Computed values

formula & symmetry & functional & theoretical direct band gap [eV] \\
\hline
CdGePAs & Cc, No. 9 & N12 & 0.274 \\